Simulation summary

Compound  Space group  Case  Theory  Remark  Result
monoclinic Sb2SSeTe  P2_1/m  -  r²SCAN-L  doubtful: it includes the strain energy of another functional's geometry  E_f -0.20 eV/atom
trigonal YAgSe2  P-3m1  (11-20) surface plane, film thickness 16.1 Å  mBEEF  -  electron affinity χ 3.71 eV
copper sulphate  -  2D slab  r2SCAN  -  maximum local spin moment 0.669 μ_B
orthorhombic Ba2Au3Zn4Sn  C222  substitutional Cu on the Zn site (Cu_Zn) (site 2 of 3), 1/12 substitution  r²SCAN+rVV10  -  D(E) averaged from about 0.4 eV below to about 0.4 eV above E_F 0.458 states/eV per atom
hexagonal LaCoZn  P-62m  -  optPBE-vdW  -  theoretical electronic band gap 0.00 eV
orthorhombic Ni6TiSi3Ge  Amm2  -  HSEsol  -  average volume per atom 11.6 Å³ per atom
trigonal La2AgIn3  P3m1  -  PET-OMAD-S (machine-learned potential)  -  wavenumber of the lowest-lying optical phonon at the Brillouin zone centre (negative if imaginary) 75.69 cm^-1
tetragonal Cu8Si  I4/mmm  (100) surface plane, film thickness 15.0 Å  r2SCAN  -  E_vac − E_F 4.31 eV